{"formula": "Ba3 Hf1 O9 Sn2", "sg": "P-3m1", "case": "free carriers (electrons)", "xc": "HSE06 + spin-orbit coupling", "300 K Seebeck coefficient when doped to 1e+18 carriers per cubic centimeter [μV/K]": -344, "300 K Seebeck coefficient when doped to 1e+19 carriers per cubic centimeter [μV/K]": -161, "300 K Seebeck coefficient when doped to 1e+20 carriers per cubic centimeter [μV/K]": -45}
{"formula": "ZnBeGe2N4", "sg": "I-4", "case": "holes", "xc": "r²SCAN + spin-orbit coupling", "300 K Seebeck coefficient when doped to 1e+18 carriers per cubic centimeter [μV/K]": 602, "300 K Seebeck coefficient when doped to 1e+19 carriers per cubic centimeter [μV/K]": 404, "300 K Seebeck coefficient when doped to 1e+20 carriers per cubic centimeter [μV/K]": 216, "300 K Seebeck coefficient when doped to 1e+21 carriers per cubic centimeter [μV/K]": 90}
{"formula": "phosphorus nitride imide", "sg": "P212121", "case": "free carriers (electrons)", "xc": "HSE06 + spin-orbit coupling", "300 K Seebeck coefficient when doped to 1e+18 carriers per cubic centimeter [μV/K]": -502, "300 K Seebeck coefficient when doped to 1e+19 carriers per cubic centimeter [μV/K]": -310, "300 K Seebeck coefficient when doped to 1e+20 carriers per cubic centimeter [μV/K]": -160, "300 K Seebeck coefficient when doped to 1e+21 carriers per cubic centimeter [μV/K]": -54}
{"formula": "Ni3 S8 Ta2", "sg": "Pbam", "case": "free carriers (electrons)", "xc": "HSE06 + spin-orbit coupling", "300 K Seebeck coefficient when doped to 1e+18 carriers per cubic centimeter [μV/K]": -543, "300 K Seebeck coefficient when doped to 1e+19 carriers per cubic centimeter [μV/K]": -348, "300 K Seebeck coefficient when doped to 1e+20 carriers per cubic centimeter [μV/K]": -172, "300 K Seebeck coefficient when doped to 1e+21 carriers per cubic centimeter [μV/K]": -35}
{"formula": "H1 Na1 O8 P2 Zn2", "sg": "P-1", "case": "free carriers (electrons)", "xc": "HSE06 + spin-orbit coupling", "300 K Seebeck coefficient when doped to 1e+18 carriers per cubic centimeter [μV/K]": -406, "300 K Seebeck coefficient when doped to 1e+19 carriers per cubic centimeter [μV/K]": -215, "300 K Seebeck coefficient when doped to 1e+20 carriers per cubic centimeter [μV/K]": -70}
{"formula": "breyite (monocalcium silicate)", "sg": "P-1", "case": "free carriers (electrons)", "xc": "r²SCAN + spin-orbit coupling", "300 K Seebeck coefficient when doped to 1e+18 carriers per cubic centimeter [μV/K]": -405, "300 K Seebeck coefficient when doped to 1e+19 carriers per cubic centimeter [μV/K]": -214, "300 K Seebeck coefficient when doped to 1e+20 carriers per cubic centimeter [μV/K]": -69}
{"formula": "LaBN2", "sg": "P-1", "case": "electrons", "xc": "HSE06 + spin-orbit coupling", "300 K Seebeck coefficient when doped to 1e+18 carriers per cubic centimeter [μV/K]": -575, "300 K Seebeck coefficient when doped to 1e+19 carriers per cubic centimeter [μV/K]": -378, "300 K Seebeck coefficient when doped to 1e+20 carriers per cubic centimeter [μV/K]": -191, "300 K Seebeck coefficient when doped to 1e+21 carriers per cubic centimeter [μV/K]": -60}
{"formula": "F1 Lu1 S1", "sg": "R-3m", "case": "p-type transport", "xc": "HSE06 + spin-orbit coupling", "300 K Seebeck coefficient when doped to 1e+18 carriers per cubic centimeter [μV/K]": 454, "300 K Seebeck coefficient when doped to 1e+19 carriers per cubic centimeter [μV/K]": 263, "300 K Seebeck coefficient when doped to 1e+20 carriers per cubic centimeter [μV/K]": 120, "300 K Seebeck coefficient when doped to 1e+21 carriers per cubic centimeter [μV/K]": 46}
{"formula": "tricalcium tungstate", "sg": "R-3", "case": "free carriers (electrons)", "xc": "r²SCAN + spin-orbit coupling", "300 K Seebeck coefficient when doped to 1e+18 carriers per cubic centimeter [μV/K]": -670, "300 K Seebeck coefficient when doped to 1e+19 carriers per cubic centimeter [μV/K]": -472, "300 K Seebeck coefficient when doped to 1e+20 carriers per cubic centimeter [μV/K]": -276, "300 K Seebeck coefficient when doped to 1e+21 carriers per cubic centimeter [μV/K]": -94}
{"formula": "potassium orthonitrate", "sg": "Pnma", "case": "free carriers (electrons)", "xc": "HSE06 + spin-orbit coupling", "300 K Seebeck coefficient when doped to 1e+18 carriers per cubic centimeter [μV/K]": -420, "300 K Seebeck coefficient when doped to 1e+19 carriers per cubic centimeter [μV/K]": -228, "300 K Seebeck coefficient when doped to 1e+20 carriers per cubic centimeter [μV/K]": -76}
{"formula": "Mg1 O2 Zn1", "sg": "P3m1", "case": "p-type transport", "xc": "HSE06 + spin-orbit coupling", "300 K Seebeck coefficient when doped to 1e+18 carriers per cubic centimeter [μV/K]": 682, "300 K Seebeck coefficient when doped to 1e+19 carriers per cubic centimeter [μV/K]": 484, "300 K Seebeck coefficient when doped to 1e+20 carriers per cubic centimeter [μV/K]": 290, "300 K Seebeck coefficient when doped to 1e+21 carriers per cubic centimeter [μV/K]": 113}
{"formula": "potassium lithium yttrium fluoride", "sg": "P21/c", "case": "p-type transport", "xc": "HSE06 + spin-orbit coupling", "remark": "The holes are so heavy that they may hop rather than move in bands, which the calculation assumes", "300 K Seebeck coefficient when doped to 1e+18 carriers per cubic centimeter [μV/K]": 781, "300 K Seebeck coefficient when doped to 1e+19 carriers per cubic centimeter [μV/K]": 583, "300 K Seebeck coefficient when doped to 1e+20 carriers per cubic centimeter [μV/K]": 384, "300 K Seebeck coefficient when doped to 1e+21 carriers per cubic centimeter [μV/K]": 183}
{"formula": "Ag3PO4", "sg": "C2/c", "case": "electrons", "xc": "r²SCAN + spin-orbit coupling", "remark": "The undoped crystal's own electrons and holes change the coefficient by 10 μV/K or more up to 10¹⁸ per cm³ at 900 K, and the second set's often at heavier doping and lower temperature too. Those values hang on the gap, and on giving electrons and holes the same relaxation time. r2SCAN usually makes a gap too narrow. HSE06 gives these bands a gap of 1.76 eV", "300 K Seebeck coefficient when doped to 1e+18 carriers per cubic centimeter [μV/K]": -431, "300 K Seebeck coefficient when doped to 1e+19 carriers per cubic centimeter [μV/K]": -238, "300 K Seebeck coefficient when doped to 1e+20 carriers per cubic centimeter [μV/K]": -82}
{"formula": "AgHg2GaS4", "sg": "I-42m", "case": "electrons", "xc": "r²SCAN + spin-orbit coupling", "remark": "The undoped crystal's own electrons and holes change the coefficient by 10 μV/K or more up to 10¹⁸ per cm³ at 900 K, and the second set's often at heavier doping and lower temperature too. Those values hang on the gap, and on giving electrons and holes the same relaxation time. r2SCAN usually makes a gap too narrow. HSE06 gives these bands a gap of 1.20 eV", "300 K Seebeck coefficient when doped to 1e+18 carriers per cubic centimeter [μV/K]": -196, "300 K Seebeck coefficient when doped to 1e+19 carriers per cubic centimeter [μV/K]": -66}
{"formula": "Ce1 Li2 P2", "sg": "P-3m1", "case": "p-type transport", "xc": "HSE06 + spin-orbit coupling", "300 K Seebeck coefficient when doped to 1e+18 carriers per cubic centimeter [μV/K]": 591, "300 K Seebeck coefficient when doped to 1e+19 carriers per cubic centimeter [μV/K]": 394, "300 K Seebeck coefficient when doped to 1e+20 carriers per cubic centimeter [μV/K]": 211, "300 K Seebeck coefficient when doped to 1e+21 carriers per cubic centimeter [μV/K]": 106}
{"formula": "Ag2InGaS4", "sg": "I-4", "case": "holes", "xc": "r²SCAN + spin-orbit coupling", "remark": "The undoped crystal's own electrons and holes change the coefficient by 10 μV/K or more up to 10¹⁸ per cm³ at 900 K, and the second set's often at heavier doping and lower temperature too. Those values hang on the gap, and on giving electrons and holes the same relaxation time. r2SCAN usually makes a gap too narrow. HSE06 gives these bands a gap of 1.83 eV", "300 K Seebeck coefficient when doped to 1e+18 carriers per cubic centimeter [μV/K]": 559, "300 K Seebeck coefficient when doped to 1e+19 carriers per cubic centimeter [μV/K]": 366, "300 K Seebeck coefficient when doped to 1e+20 carriers per cubic centimeter [μV/K]": 200, "300 K Seebeck coefficient when doped to 1e+21 carriers per cubic centimeter [μV/K]": 84}
{"formula": "AgAl5Te8", "sg": "P-42m", "case": "holes", "xc": "r²SCAN + spin-orbit coupling", "remark": "The undoped crystal's own electrons and holes change the coefficient by 10 μV/K or more up to 10¹⁸ per cm³ at 900 K, and the second set's often at heavier doping and lower temperature too. Those values hang on the gap, and on giving electrons and holes the same relaxation time. r2SCAN usually makes a gap too narrow. HSE06 gives these bands a gap of 1.63 eV", "300 K Seebeck coefficient when doped to 1e+18 carriers per cubic centimeter [μV/K]": 622, "300 K Seebeck coefficient when doped to 1e+19 carriers per cubic centimeter [μV/K]": 423, "300 K Seebeck coefficient when doped to 1e+20 carriers per cubic centimeter [μV/K]": 227, "300 K Seebeck coefficient when doped to 1e+21 carriers per cubic centimeter [μV/K]": 64}
{"formula": "trisilver arsenate", "sg": "R3c", "case": "p-type transport", "xc": "HSE06 + spin-orbit coupling", "300 K Seebeck coefficient when doped to 1e+18 carriers per cubic centimeter [μV/K]": 693, "300 K Seebeck coefficient when doped to 1e+19 carriers per cubic centimeter [μV/K]": 495, "300 K Seebeck coefficient when doped to 1e+20 carriers per cubic centimeter [μV/K]": 299, "300 K Seebeck coefficient when doped to 1e+21 carriers per cubic centimeter [μV/K]": 119}
{"formula": "majindeite (Mg2Mo3O8)", "case": "free carriers (electrons)", "xc": "r²SCAN+U + spin-orbit coupling", "remark": "The electrons are so heavy that they may hop rather than move in bands, which the calculation assumes", "300 K Seebeck coefficient when doped to 1e+18 carriers per cubic centimeter [μV/K]": -800, "300 K Seebeck coefficient when doped to 1e+19 carriers per cubic centimeter [μV/K]": -602, "300 K Seebeck coefficient when doped to 1e+20 carriers per cubic centimeter [μV/K]": -403, "300 K Seebeck coefficient when doped to 1e+21 carriers per cubic centimeter [μV/K]": -204}
{"formula": "Ba1 La2 O5 Pd1", "sg": "P4/mbm", "case": "free carriers (electrons)", "xc": "HSE06 + spin-orbit coupling", "300 K Seebeck coefficient when doped to 1e+18 carriers per cubic centimeter [μV/K]": -783, "300 K Seebeck coefficient when doped to 1e+19 carriers per cubic centimeter [μV/K]": -585, "300 K Seebeck coefficient when doped to 1e+20 carriers per cubic centimeter [μV/K]": -386, "300 K Seebeck coefficient when doped to 1e+21 carriers per cubic centimeter [μV/K]": -187}
{"formula": "As1 Nd1 O1 Zn1", "sg": "P4/nmm", "case": "free carriers (electrons)", "xc": "r²SCAN + spin-orbit coupling", "300 K Seebeck coefficient when doped to 1e+18 carriers per cubic centimeter [μV/K]": -344, "300 K Seebeck coefficient when doped to 1e+19 carriers per cubic centimeter [μV/K]": -162, "300 K Seebeck coefficient when doped to 1e+20 carriers per cubic centimeter [μV/K]": -57}
{"formula": "KNaS", "sg": "Pnma", "case": "holes", "xc": "HSE06 + spin-orbit coupling", "300 K Seebeck coefficient when doped to 1e+18 carriers per cubic centimeter [μV/K]": 652, "300 K Seebeck coefficient when doped to 1e+19 carriers per cubic centimeter [μV/K]": 454, "300 K Seebeck coefficient when doped to 1e+20 carriers per cubic centimeter [μV/K]": 266, "300 K Seebeck coefficient when doped to 1e+21 carriers per cubic centimeter [μV/K]": 115}
{"formula": "Sc1 Se2", "sg": "C2/m", "case": "free carriers (electrons)", "xc": "r²SCAN + spin-orbit coupling", "300 K Seebeck coefficient when doped to 1e+18 carriers per cubic centimeter [μV/K]": -558, "300 K Seebeck coefficient when doped to 1e+19 carriers per cubic centimeter [μV/K]": -361, "300 K Seebeck coefficient when doped to 1e+20 carriers per cubic centimeter [μV/K]": -175, "300 K Seebeck coefficient when doped to 1e+21 carriers per cubic centimeter [μV/K]": -41}
{"formula": "K2AuP", "sg": "Cmcm", "case": "holes", "xc": "HSE06 + spin-orbit coupling", "300 K Seebeck coefficient when doped to 1e+18 carriers per cubic centimeter [μV/K]": 651, "300 K Seebeck coefficient when doped to 1e+19 carriers per cubic centimeter [μV/K]": 454, "300 K Seebeck coefficient when doped to 1e+20 carriers per cubic centimeter [μV/K]": 262, "300 K Seebeck coefficient when doped to 1e+21 carriers per cubic centimeter [μV/K]": 99}